Calculated properties

| Crystal | Symmetry | Theory | Calculated VBM–CBM gap [eV] |
|---|---|---|---|
| magnesium ruthenium oxide MgRuO3 | R-3 | PBE | 0.0 |